First-principles data

Crystal, Space group, Case, Method, Remark, Excess energy over the bulk crystal (0 K) [eV/atom], Excess energy per nominal surface area (0 K) [J/m²]
Pd2Al3, No. 164, "substrate-free layer, 0.52 nm thick, parallel to the (0001) plane, 5 atomic planes, both surfaces ending in Al 1.02 Å above the adjacent Pd plane as cut", r²SCAN, not checked against measurements, 0.590, 1.53